| crystal | space group | case | method | D(E) averaged from about 0.4 eV below to about 0.4 eV above E_F [states/eV per atom] |
|---|---|---|---|---|
| Hg3Y | P63/mmc, hexagonal | point defect Ag_Hg, site fraction 1/18 | r2SCAN+SOC | 0.495 |